First-principles data

NiYGe2 (001) surface (space group Cmcm, orthorhombic), 8.3 Å film by r2SCAN => surface energy 1.1 J/m²
Ni3Co (10-10) surface (space group R-3m, rhombohedral), 4.9 Å film by PET-OMat-S (machine-learned potential) => surface energy 2.4 J/m²
SnY4Te4 (space group C2/m, monoclinic), Cd replacing Y (next to 1 Sn and 5 Te), 4.17% Cd by HSE06 => density of states within about 0.4 eV of the Fermi level 0.109 states/eV per atom
V2WNbO8 (space group Cm, monoclinic), N replacing O (site 4 of 8), 1 in 24 by r2SCAN => lattice constant a 12.37 Å, lattice constant b 3.877 Å, lattice constant c 6.585 Å, mean distance from the doped site to its 4 nearest neighbours 2.015 Å, change in volume per atom -0.516 %
Ag2Mo2O7 (space group P-1), Hg substituting for Ag (5-fold site), 1 in 8 by SCAN+rVV10 (remark: doubtful: it includes the strain energy of another functional's geometry) => substitution energy 0.8 eV
LiLuSTe (space group P3m1) by LDA => hole mass (harmonic mean over directions) 0.325 m_e
In3PAs2 (space group P-3m1) by PBEsol (remark: doubtful) => density of states within about 0.2 eV of the Fermi level 0.505 states/eV per atom
IrLaMgGe2 (100) surface (space group I-4m2, tetragonal), 8.3 Å film by HSE06 => work function 3.3 eV
AlLa3O6 (space group Cmc2_1, orthorhombic), Se replacing O (site 3 of 4), 1 in 24 by PBEsol => substitution energy 3.9 eV
Pd3Pt4Sb (100) surface (space group I4/mmm, tetragonal), 9.9 Å film by PET-OMat-S (machine-learned potential) => surface energy 1.4 J/m²
ordered Cd0.4Hg0.4Zn0.2S (100) surface (space group I-4m2, tetragonal), 8.1 Å film by HSE06 => calculated smallest direct gap 2.086 eV
L12 Ru3Nb (311) surface, 3.5 Å film by HSE06 => density of states within about 0.2 eV of the Fermi level 0.849 states/eV per atom
Al2Ag4Mg (space group R-3m, rhombohedral) by r2SCAN => lattice constant a 4.512 Å, lattice constant c 21.04 Å, density 6.847 g/cm³, mean distance to the nearest neighbour 2.648 Å, shortest distance between two atoms 2.622 Å
W3Ta2S9Se (space group R3m, rhombohedral), neutral W monovacancy (site 2 of 3), 45-atom cell by HSE06 => density of states within about 0.4 eV of the Fermi level 0.235 states/eV per atom
Sc2Ni3Zn (space group P63/mmc), Mg substituting for Sc, 1 in 12 by HSE06 => density of states within about 0.4 eV of the Fermi level 0.433 states/eV per atom
Al2Cu2Pt (space group P3m1, trigonal), neutral Cu on the Al site (9-fold site), 30-atom cell, from the pure elements by r2SCAN+SOC (remark: doubtful: it includes the strain energy of another functional's geometry) => formation energy 1.3 eV
Ga3Pd, (100) thin film, about 8 Å thick, with Al for the outermost Ga by PBEsol => calculated band gap 0.0 eV
Cs2Sr2PAs (space group P4mm), Si substituting for As, 12.5% Si by r2SCAN => net spin moment of the cell 1 μB
Rh3W (space group Pm-3m, cubic) by HSE06 => calculated band gap 0.0 eV
TcSrO3 (110) surface (space group C2/m, monoclinic), 10.4 Å film by r2SCAN => calculated band gap 0.8 eV
Sc4SiTe3 (space group I4/mmm, tetragonal), Sb replacing Si, 1 in 4 by HISS => density of states within about 0.4 eV of the Fermi level 0.350 states/eV per atom
BiInSe2 (11-20) surface (space group R3m, rhombohedral), 6.3 Å film by HSE06 => electron affinity 3.6 eV
RuMnYC2 (space group I-4m2, tetragonal), neutral Mn monovacancy, 25-atom cell, from the pure elements by GAM (remark: doubtful: it includes the strain energy of another functional's geometry) => formation energy 0.3 eV
AgNiCaGe (space group P4/nmm, tetragonal) by PET-OMat-S (machine-learned potential) => volume 20 Å³ per atom
ZnPb3SSe3 (space group Amm2, orthorhombic) by LDA => formation energy -0.5 eV per atom
SnRhZrLi (110) surface (space group F-43m, cubic), 4.5 Å film by optB88-vdW (remark: doubtful: it includes the strain energy of another functional's geometry) => surface energy 1.5 J/m²
NiCo2PdGe2 (11-20) surface (space group P3m1, trigonal), 6.0 Å film by HSE06 (remark: doubtful) => work function 4.6 eV
PdCo2 (space group P-62m, hexagonal), neutral Co monovacancy (next to 6 Co and 6 Pd), 36-atom cell by r2SCAN => mean outward shift of the defect site's first shell of neighbours -0.023 Å, largest shift of a host atom 0.037 Å
Ga2SrB2O7 (space group R32, rhombohedral) by HSE06 => lattice constant a 4.939 Å, lattice constant c 25.02 Å
TiNiCo6 (space group Fm-3m) by OFR2 (remark: doubtful) => magnetic moment 1.1 μB per atom
imiterite (Ag2HgS2) (space group P21/c), (010) surface, 15.7 Å film by r2SCAN => surface energy 0.5 J/m²
rhombohedral KO3I (11-20) surface (space group R3m, rhombohedral), 9.2 Å film by r2SCAN => calculated smallest direct gap 3.666 eV; vs observed: bulk KO3I (P1): optical gap = 4.02 eV (single crystal, 298 K, optical absorption edge)